{"compound": "Ga6N3As2Sb", "space_group": "Cm", "system": "substitutional tin on the gallium site (Sn_Ga) (site 4 of 6), substituted fraction x = 1/18", "method": "HSE06", "DOS within ~0.4 eV of EF [states/eV per atom]": 0.034}
{"compound": "Zr2Sn", "space_group": "I4/mcm", "system": "neutral boron in an interstitial position (B_i), periodic cell with 24 atoms", "method": "r²SCAN", "DOS within ~0.4 eV of EF [states/eV per atom]": 0.554}
{"compound": "Pt2CuAl", "space_group": "P4/mmm", "method": "r2SCAN+D3(BJ)", "DOS within ~0.4 eV of EF [states/eV per atom]": 0.202}
{"compound": "CaCuPtGe2", "space_group": "I-4m2", "system": "substitutional strontium on the calcium site (Sr_Ca), substituted fraction x = 1/5", "method": "HSE06", "DOS within ~0.4 eV of EF [states/eV per atom]": 0.362}
{"compound": "TiMoSi3C5", "space_group": "P3m1", "system": "Bi substituting for Ti, 1 in 4", "method": "r²SCAN", "DOS within ~0.4 eV of EF [states/eV per atom]": 0.275}
{"compound": "YZn2Al2", "space_group": "I4/mmm", "system": "substitutional indium on the aluminum site (In_Al), with 10% indium", "method": "r2SCAN+SOC", "DOS within ~0.4 eV of EF [states/eV per atom]": 0.256}
{"compound": "W4Ni9", "space_group": "R-3m", "system": "neutral W vacancy (16-fold site), 52-atom cell", "method": "r²SCAN", "DOS within ~0.4 eV of EF [states/eV per atom]": 1.141}
{"compound": "La2Pt3NiSi4", "space_group": "P-4m2", "system": "neutral platinum vacancy (V_Pt) (4-fold site), periodic cell with 30 atoms", "method": "BEEF-vdW", "DOS within ~0.4 eV of EF [states/eV per atom]": 0.538}
{"compound": "Ti2V2C3N", "space_group": "R-3m", "system": "neutral N interstitial, 32-atom cell", "method": "PBEsol", "DOS within ~0.4 eV of EF [states/eV per atom]": 0.385}
{"compound": "CaPd2Ga3", "space_group": "P6/mmm", "system": "neutral palladium vacancy (V_Pd), periodic cell with 36 atoms", "method": "PBEsol", "DOS within ~0.4 eV of EF [states/eV per atom]": 0.439}
{"compound": "Sc4CNSe2", "space_group": "P2/m", "system": "substitutional tantalum on the scandium site (Ta_Sc) (next to 2 C and 1 N), substituted fraction x = 1/16", "method": "r²SCAN", "DOS within ~0.4 eV of EF [states/eV per atom]": 0.295}
{"compound": "CaMgAg4", "space_group": "F-43m", "system": "Li substituting for Mg, 1 in 4", "method": "PBEsol", "DOS within ~0.4 eV of EF [states/eV per atom]": 0.464}
{"compound": "SrCuGa2Al", "space_group": "I-4m2", "method": "r²SCAN", "DOS within ~0.4 eV of EF [states/eV per atom]": 0.346}
{"compound": "Ti3IrPdIn3", "space_group": "P-6", "system": "Mo substituting for Ti, 1 in 9", "method": "LDA", "DOS within ~0.4 eV of EF [states/eV per atom]": 0.723}
{"compound": "ZrCoSi3", "space_group": "Cmmm", "system": "neutral cobalt vacancy (V_Co), periodic cell with 50 atoms", "method": "HSE06", "DOS within ~0.4 eV of EF [states/eV per atom]": 0.228}
{"compound": "Yb5Cu2Cd", "space_group": "I4/mcm", "method": "HSE03", "DOS within ~0.4 eV of EF [states/eV per atom]": 0.523}
{"compound": "δ-Al3Ni2", "system": "substitutional lithium on the aluminum site (Li_Al) (6-fold site), substituted fraction x = 1/18", "method": "r2SCAN+rVV10", "DOS within ~0.4 eV of EF [states/eV per atom]": 0.302}
{"compound": "Mg4La3Sc", "space_group": "P4/mmm", "system": "neutral lanthanum vacancy (V_La) (next to 6 La and 8 Mg), periodic cell with 32 atoms", "method": "HSE06", "DOS within ~0.4 eV of EF [states/eV per atom]": 0.892}
{"compound": "Ti6C5O", "space_group": "C2/m", "system": "neutral C vacancy (site 3 of 3), 36-atom cell", "method": "r²SCAN", "DOS within ~0.4 eV of EF [states/eV per atom]": 0.263}
{"compound": "TaSi3C4", "space_group": "P3m1", "method": "PBEsol", "remark": "doubtful: the average over energy may be far from the value at the Fermi level itself, and can even change the other way", "DOS within ~0.4 eV of EF [states/eV per atom]": 0.283}
{"compound": "LaRh6Se8", "space_group": "R-3", "system": "substitutional boron on the selenium site (B_Se) (3-fold site), substituted fraction x = 1/16", "method": "PBEsol", "DOS within ~0.4 eV of EF [states/eV per atom]": 0.498}
{"compound": "PtAu3", "space_group": "Pmm2", "system": "neutral carbon in an interstitial position (C_i), periodic cell with 32 atoms", "method": "r²SCAN", "DOS within ~0.4 eV of EF [states/eV per atom]": 0.369}
{"compound": "TaMo3Se8", "space_group": "P-6m2", "method": "LDA", "DOS within ~0.4 eV of EF [states/eV per atom]": 0.219}
{"compound": "Hf2TaMoSi2", "space_group": "Pmn21", "method": "r2SCAN+SOC", "DOS within ~0.4 eV of EF [states/eV per atom]": 0.263}